Calculated properties

Q: What does PET-OMat-S (machine-learned potential) give for Ti replacing Sn (Ti(Sn)) (next to 4 S and 2 Te) in Sn2S3Te [Ima2, orthorhombic] (1 in 8)?
A: The substitution energy is -2.22 eV.

Q: What does PBE give for Bi replacing Ta (Bi(Ta)) in tantalum(IV) selenide [P6_3/mmc, hexagonal] (1 in 8) (remark: doubtful)?
A: The density of states within about 0.4 eV of the Fermi level is 0.557 states/eV per atom.

Q: What does r2SCAN give for an ultrathin sheet of SiH [P-3m1, trigonal] (3 layers)?
A: The electron affinity is 2.94 eV.

Q: What does PBEsol give for PtSeTe [P3m1, trigonal]?
A: The lattice constant a is 3.915 Å, the lattice constant c is 4.934 Å, the density is 10.18 g/cm³, the mean distance to the nearest neighbour is 2.599 Å and the shortest distance between two atoms is 2.576 Å.